Simulation summary

Crystal & Case & Functional & Remark & net unpaired spin on all hafnium atoms combined [electrons] & net unpaired spin on all oxygen atoms combined [electrons] & net unpaired spin on all sulfur atoms combined [electrons] & net unpaired spin on all tin atoms combined [electrons] \\
\hline
m-HfO$_2$ & (Sn$_{Hf}$–S$_{O}$) defect complex, +1 charge state, spin-1/2, at the O site with 3 Hf neighbors at an average distance of 2.08 Å, near-C1 symmetry & DFT-HSE06 & this charge is never the stable one & 0.02 & 0.50 & 0.48 & 0.00 \\